Crystal; Case; Method; Remark; Equilibrium length of the product's newly created H-O bond [Å]; Equilibrium length of the product's newly created N-Si bond [Å]
fully dehydroxylated α-quartz SiO₂(0001) surface terminated by siloxane bridges; reaction NH3 → NH2* + H* (dissociative adsorption), simulation cell of area 1.44 nm²; r2SCAN+rVV10; "another bond may react more easily; may be largely strain"; 0.97; 1.77